First-principles data

TaGe2Sb (11-20) surface (space group R3m, no. 160), 3.7 Å thick film by DFT (r2SCAN) → calculated smallest direct gap 0.687 eV
rock-salt barium sulphide (110) surface (space group Fm-3m, no. 225), 9.1 Å thick film by DFT (PBE) → mean nearest-neighbour distance 3.043 Å, film thickness measured between the outermost atomic centers 6.562 Å, min. internuclear distance 3.035 Å
PdPtGeSi (space group Pmn21, no. 31) by DFT-LDA → near-Fermi-level density of states (DOS, window half-width ≈ 0.2 eV) 0.273 states/eV per atom
Ge (space group Ia-3) by DFT (PBEsol) → near-Fermi-level density of states (DOS, window half-width ≈ 0.4 eV) 0.245 states/eV per atom
CrO3 (space group Ama2) by mBJ → calculated widest gap in the density of states around E_F 2.727 eV, calculated highest occupied to lowest unoccupied eigenvalue gap 2.727 eV [experimental value: band gap = 2.0 eV]
GaIn2P3 (010) surface (space group Imm2, no. 44), 12.1 Å thick film by HSE06@PBE → IP 5.5 eV
Pt8Ge3Si5 (space group Pm, no. 6), neutral Ge on the Si site (GeSi) (site 2 of 4), 32 atoms per supercell by DFT (r2SCAN) → average outward movement of the atoms coordinating the defect site 0.051 Å, maximum atomic displacement in the host lattice 0.102 Å
CuCa2O2Br2 (space group I4/mmm, no. 139), isolated sheet, 1 monolayer by r2SCAN+D3(BJ) → near-Fermi-level density of states (DOS, window half-width ≈ 0.2 eV) 0.114 states/eV per atom
Mg2SrN2 (11-20) surface (space group P-3m1, no. 164), 7.3 Å thick film by hybrid DFT (HSE06) → E_vac − E_CBM 2.4 eV
RuAl (space group R-3m), Sn substituting for Al, under -1.5% of biaxial strain in the (111) plane, 1 in 16 by DFT (PBE) (remark: doubtful: it includes the strain energy of another functional's geometry) → substitutional energy 1.6 eV
PtSn2SSe5 (space group Cm, no. 8), isolated sheet, 2L by DFT (PBE) (remark: doubtful) → E_vac − E_CBM 4.9 eV
WP2 (space group C2/m) by DFT (PBE) → near-Fermi-level density of states (DOS, window half-width ≈ 0.2 eV) 0.264 states/eV per atom
Pb2Si3C5 (space group C2, no. 5), neutral native Pb interstitial (Pb_i), vs. pure elements, 30 atoms/cell by SCAN (remark: doubtful: it includes the strain energy of another functional's geometry) → formation energy E_f 8.4 eV
MnCoFe2 (110) surface (space group P4/mmm, no. 123), 3.9 Å thick film by DFT (PBE) → magnetic moment 2.5 μB per atom
NbMoS2Se2 (space group P-6m2), In substituting for Nb, 1 in 4 by PBE+D3(BJ) → substitutional energy 4.1 eV
BTO (BaTiO3) (space group Cmm2, no. 35), Cl dopant on an O site (ClO) (6-fold site), +2.4% biaxial strain in the (110) plane, 1/18 doping by HSE03 (remark: doubtful: the moment doesn't fit the electron count, so bands are partly filled on this k-mesh) → calculated widest gap in the density of states around E_F 2.841 eV, calculated highest occupied to lowest unoccupied eigenvalue gap 0.000 eV, net spin magnetization integrated over the cell 0.500 μB, maximum spin magnetic moment on a single atom 0.199 μB [experimental value: undoped BaTiO3 (tetragonal perovskite): band gap = 3.2 eV (approximate value)]
Rb3TaO8 (space group I-42m), N substituting for O (site 1 of 2), 1 in 16 by DFT (PBE) → net spin magnetization integrated over the cell 1 μB, maximum spin magnetic moment on a single atom 0.745 μB
rock-salt ScN (space group Fm-3m), (001) surface, 11.3 Å film by DFT (PBE) → specific surface energy 1.2 J m⁻²
SnSi4C5 (space group R3m, no. 160), neutral Sn vacancy (VSn), 40 atoms per supercell by DFT (PBE) → average outward movement of the atoms coordinating the defect site -0.017 Å, maximum atomic displacement in the host lattice 0.175 Å
Al2CuRu (110) surface (space group P4/mmm, no. 123), 4.3 Å thick film by DFT (PBE) → near-Fermi-level density of states (DOS, window half-width ≈ 0.2 eV) 0.594 states/eV per atom
Al6YLa (11-20) surface (space group P-6m2, no. 187), 12.9 Å thick film by DFT (r2SCAN) → work function Φ 3.6 eV
Ga4In4SSe7 (space group Pm, no. 6), Pb dopant on a Ga site (PbGa) (site 2 of 4), 25% Pb-doped by r2SCAN+rVV10 → calculated highest occupied to lowest unoccupied eigenvalue gap 0.000 eV
V3HfO8 (space group Pmmm, no. 47) by DFT (PBEsol) → magnetic moment 0.2 μB per atom
2H ε-gallium(II) selenide, isolated sheet, 4L by PBE+D3(BJ) → E_vac − E_CBM 4.1 eV [experimental value: GaSe (phase not stated): electron affinity = 3.35 eV]
2H-SiGe (10-10) surface, H-terminated 10.1 Å slab by DFT (PBE) → calculated smallest direct gap 0.827 eV
Pt8Ti (space group I4/mmm, no. 139) by DFT (r2SCAN) → near-Fermi-level density of states (DOS, window half-width ≈ 0.4 eV) 0.780 states/eV per atom
face-centered cubic iridium, neutral C in an interstitial position (C_i), vs. pure elements, 27 atoms/cell by DFT (PBEsol) → formation energy E_f 2.7 eV
ZnTiAs2S8 (space group C2), sheet, 2 layers by r2SCAN+D3(BJ) → cleavage energy 0.3 J m⁻²
Pb2ZnO3 (space group P4mm), Ag substituting for Zn (site 1 of 2), 1 in 4 by rev-vdW-DF2 (remark: doubtful) → net spin magnetization integrated over the cell 0.375 μB, maximum spin magnetic moment on a single atom 0.138 μB
Sn2FeMnLa2 (space group P-4m2, no. 115) by DFT (PBE) → near-Fermi-level density of states (DOS, window half-width ≈ 0.4 eV) 1.154 states/eV per atom, spin polarisation in the vicinity of the Fermi level -43.32 %, maximum spin magnetic moment on a single atom 3.524 μB
Si3C (space group P3m1, no. 156), P dopant on a C site (PC), substituted fraction x = 1/9 by DFT (PBEsol) → near-Fermi-level density of states (DOS, window half-width ≈ 0.4 eV) 0.234 states/eV per atom
GeSiO4 (space group P21/c, no. 14) by PBE+D3 (remark: doubtful: it includes the strain energy of another functional's geometry) → formation enthalpy -2.2 eV per atom